First-principles data

When ordered In0.25Ga0.75Sb (space group Pmn21) is calculated with r2SCAN+rVV10, the density is 5.64 g/cm^3, the E_hull (compound itself excluded from the hull) is 17 meV/atom and the cohesive energy per atom is 3.05 eV/atom.
We ran r²SCAN on Co3Ge2 (space group Pnma) and found that its density is 8.51 g/cm^3, its E_hull (compound itself excluded from the hull) is 53 meV/atom, its cohesive energy per atom is 4.42 eV/atom and its D(E_F) is 0.29 per eV per atom.
We ran r2SCAN+rVV10 on ordered InSb0.75As0.25 (space group P-43m) and found that its density is 5.66 g/cm^3, its E_hull (compound itself excluded from the hull) is 15 meV/atom, its cohesive energy per atom is 2.98 eV/atom and its D(E_F) is 0.00 per eV per atom.
When Sn3CuRh2Zr3 (space group Imm2) is calculated with r²SCAN, the density is 8.00 g/cm^3, the E_hull (compound itself excluded from the hull) is -36 meV/atom, the cohesive energy per atom is 5.36 eV/atom and the D(E_F) is 0.77 per eV per atom.